Calculated properties

- wurtzite InAs (P63mc): GGA-PBE density 5.315 g/cm³, mean distance to the nearest neighbour 2.678 Å, lattice constant a 4.368 Å, lattice constant c 7.175 Å, mean distance from the As site to its 4 nearest neighbours 2.680 Å [experimental value: a = 4.274 Å (wurtzite); InAs (zinc blende, F-43m): density 5.58 g/cm³]
- Cr$_2$SeTe (#31): DFT-LDA density of states within about 0.2 eV of the Fermi level 0.680 states/eV per atom, largest spin moment on one atom 3.651 μB
- GeSiN2O (Cm), +2% uniaxial strain along [010]: GGA-PBE volume 13.2 Å³/atom
- W$_4$MoN$_5$ (#187), uniaxial strain ε = +1% along [0001]: r²SCAN lattice constant a 2.850 Å, lattice constant c 14.61 Å, density 14.56 g/cm³, mean distance to the nearest neighbour 2.185 Å, shortest distance from W to its first shell of neighbours 2.152 Å, longest distance from W to its first shell of neighbours 2.209 Å
- Ge3SiO8 (P2): GGA-PBEsol shortest distance from Si to its first shell of neighbours 1.781 Å, longest distance from Si to its first shell of neighbours 1.845 Å
- Al (Fm-3m), +2% biaxial strain in the (001) plane, other dimensions held: GGA-PBEsol density of states within about 0.2 eV of the Fermi level 0.396 states/eV per atom, mean Fermi velocity 14.99 10⁵ m/s, mean in-plane stress, positive in tension 3.578 GPa
- wurtzite GaN (#186): r²SCAN lowest optical phonon at the zone centre (negative if imaginary) 136.9 cm⁻¹
- Mo$_2$SSe$_3$ (#164), -1.5% (0001) biaxial strain: r2SCAN+rVV10 hole mass (harmonic mean over directions) 1.211 m_e
- Ga$_3$AlP$_4$ (#25), under +1.12% shear between [100] and [010]: PW91 calculated band gap 1.56 eV
- Cd2SSe (P3m1): GGA-PBEsol formation energy -0.60 eV/atom
- BeLa$_2$Sb$_2$Te (#187): HSE calculated smallest direct gap 1.588 eV
- tetragonal BaTiO$_3$ (#99), +0.5% (001) biaxial strain: GGA-PBEsol lattice constant a 3.987 Å, lattice constant c 4.044 Å, density 6.023 g/cm³, mean distance to the nearest neighbour 2.095 Å, shortest distance from Ti to its first shell of neighbours 1.844 Å, longest distance from Ti to its first shell of neighbours 2.200 Å [experimental value: unstrained BaTiO3 (P4mm): density 6.017 g/cm³ (theoretical (fully dense) density); unstrained BaTiO3 (tetragonal, P4mm): a = 3.98, c = 4.018 Å]